First-principles data

compound & symmetry & theory & mean distance from W to its 8 nearest neighbours [Å] \\
\hline
monoclinic W$_{5}$Ta$_{2}$ & C2/m, No. 12 & DFT-r2SCAN & 2.765 \\